r2SCAN meta-GGA run on Sc5Ti3N8 (R-3m), neutral Ti-on-Sc antisite (site 3 of 3), 32-atom cell, from the pure elements finished: formation energy = 0.74 eV
r2SCAN+D3(BJ)+SOC run on Mg3La4Zn (P4/mmm), neutral La vacancy (8-fold site), 32-atom cell, from the pure elements (remark: doubtful: it includes the strain energy of another functional's geometry) finished: formation energy = 1.98 eV
r2SCAN meta-GGA run on Na₂FeSe₂ (Ibam), Va_{Na} (q = 0), 30-atom simulation cell, with respect to the elemental phases (remark: not the ground state) finished: formation energy = 2.07 eV
DFT-LDA run on Ga5AlN2P4 (Cm), neutral N vacancy (site 1 of 2), 36-atom cell, from the pure elements (remark: doubtful: it includes the strain energy of another functional's geometry) finished: formation energy = 2.40 eV
HSE06 hybrid DFT run on La2Pd3TiGe4 (P-4m2), neutral Pd-on-Ge antisite (site 1 of 3), 30-atom cell, from the pure elements (remark: doubtful: it includes the strain energy of another functional's geometry) finished: formation energy = 0.33 eV
MACE-MPA-0 (machine-learned potential) run on Cu₆ZnGa (P-6m2), Hᵢ (q = 0), 24-atom simulation cell, with respect to the elemental phases finished: formation energy = 0.69 eV
optB88-vdW run on Ge₅Si₂ (Imm2), Va_{Ge} (q = 0) (site 6 of 6), 28-atom simulation cell, Ge-rich chemical potentials (remark: doubtful: it includes the strain energy of another functional's geometry) finished: formation energy = 1.91 eV
DFT (PBEsol) run on Mg₂Zn₃S₂Te₃ (Cm), Va_{Zn} (q = 0) (site 2 of 3), 30-atom simulation cell, with respect to the elemental phases finished: formation energy = 2.35 eV
r2SCAN+D3(BJ) run on K₃Au₃As₂ (R-3m), K_{Au} (q = 0), 32-atom simulation cell, with respect to the elemental phases (remark: doubtful: it includes the strain energy of another functional's geometry) finished: formation energy = 0.86 eV
r2SCAN meta-GGA run on TiV₃C₂P₂ (P3m1), Va_{V} (q = 0) (site 2 of 3), 32-atom simulation cell, with respect to the elemental phases finished: formation energy = 4.22 eV
HSE06 hybrid DFT run on TaPd₆Zn (P4/mmm), Cᵢ (q = 0), 32-atom simulation cell, with respect to the elemental phases (remark: doubtful: it includes the strain energy of another functional's geometry) finished: formation energy = 1.68 eV
PET-OMat-S (machine-learned potential) run on Mg₂La₂Sb₂N (I4/mmm), Va_{N} (q = 0), 35-atom simulation cell, with respect to the elemental phases finished: formation energy = 1.88 eV